{"compound": "hydroxylated monoclinic ZrO2(-111), with 4.5 bridging OH per nm²", "system": "surface Zr atom (bonded to 6 O, and to Cl of the adsorbate; 1.6 Å below the adsorbate-free surface's top heavy atom) beside the adsorbed product of the step O-H* + O-HfCl3* → (O)2HfCl2* + HCl (earlier: HfCl4 binds at O-H and loses Cl as HCl), coverage 0.75 per nm²", "method": "HSE06 ΔSCF on r2SCAN+rVV10 geometries", "remark": "its lab check passed, but had no case like this; the product may have lower forms; less sure for a transition metal in a compound", "Zr 3d5/2 BE shift from the substrate signal [eV]": -0.29}